Computed values

GGA-PBEsol predicts that a foreign Ag atom on the (110) crystal face of W (Im-3m) (unreconstructed, with the step along [1-11], on the vicinal (5 4 -1) surface with terraces 11.6 Å wide, one Ag per 8.2 Å of step, with Ag in place of a step-edge W atom) (remark: converged only to about 0.04 eV) has a WF shift vs. the pristine surface of -0.03 eV.